Simulation summary

1. ordered Hf₀.₅Zr₀.₅O₂ [P2₁], neutral Hf monovacancy, 24-site supercell: PBEsol average outward displacement of the defect's nearest neighbors 0.224 Å, max. displacement of host atoms 0.827 Å
2. ZrTe₂ [P3̄m1], neutral Te monovacancy, 27-site supercell: PBE+D3(BJ) average outward displacement of the defect's nearest neighbors 0.262 Å, max. displacement of host atoms 0.266 Å
3. CsAlMo2O8 [P-3m1], neutral Mo vacancy, 36-atom cell: PBEsol average outward displacement of the defect's nearest neighbors -0.459 Å, max. displacement of host atoms 0.833 Å
4. CdZn₂Se₃ [P3m1], neutral Zn monovacancy (site 2 of 2), 24-site supercell: PBE average outward displacement of the defect's nearest neighbors -0.078 Å, max. displacement of host atoms 0.261 Å
5. RhF₃ [R3̄c], neutral Rh monovacancy, 32-site supercell: PBE average outward displacement of the defect's nearest neighbors 0.101 Å, max. displacement of host atoms 0.140 Å
6. Mo3ReS8 [Pmm2], neutral S-on-Mo antisite (site 3 of 3), 24-atom cell: PBE+D3(BJ) average outward displacement of the defect's nearest neighbors 0.025 Å, max. displacement of host atoms 0.056 Å
7. LaFeSi [P4/nmm], neutral Si vacancy, 24-atom cell: PBEsol average outward displacement of the defect's nearest neighbors -0.037 Å, max. displacement of host atoms 0.131 Å
8. ordered Ga₁.₅Al₀.₅O₃ [R3], neutral O monovacancy (site 1 of 2), 40-site supercell: PBE average outward displacement of the defect's nearest neighbors -0.090 Å, max. displacement of host atoms 0.350 Å
9. SbVO₄ [I4̄m2], neutral O monovacancy (next to 1 Sb and 2 V), 24-site supercell: PBEsol average outward displacement of the defect's nearest neighbors 0.025 Å, max. displacement of host atoms 0.432 Å
10. Al₂Cu [P3̄m1], neutral Cu monovacancy, 27-site supercell: PBEsol average outward displacement of the defect's nearest neighbors 0.007 Å, max. displacement of host atoms 0.088 Å
11. W₂MoSi₆ [Fmmm], neutral Mo-on-Si antisite defect (next to 1 Mo, 5 Si and 4 W), 27-site supercell: PBEsol average outward displacement of the defect's nearest neighbors 0.021 Å, max. displacement of host atoms 0.161 Å
12. 2H-SiC [P6₃mc], neutral C-on-Si antisite defect, 36-site supercell: PBE average outward displacement of the defect's nearest neighbors -0.207 Å, max. displacement of host atoms 0.208 Å
13. Cu3Au-type PdAu₃, neutral Au monovacancy, 32-site supercell: PBEsol average outward displacement of the defect's nearest neighbors -0.045 Å, max. displacement of host atoms 0.065 Å
14. wurtzite GeC [P6₃mc], neutral C monovacancy, 48-site supercell: PBE average outward displacement of the defect's nearest neighbors -0.046 Å, max. displacement of host atoms 0.062 Å
15. Ti8C5 [R-3m], neutral Ti vacancy (3-fold site), 26-atom cell: r2SCAN average outward displacement of the defect's nearest neighbors 0.087 Å, max. displacement of host atoms 0.087 Å
16. In₃GaPSb₃ [Pmm2], neutral Ga-on-Sb antisite defect (site 2 of 3), 32-site supercell: PBEsol average outward displacement of the defect's nearest neighbors -0.167 Å, max. displacement of host atoms 0.190 Å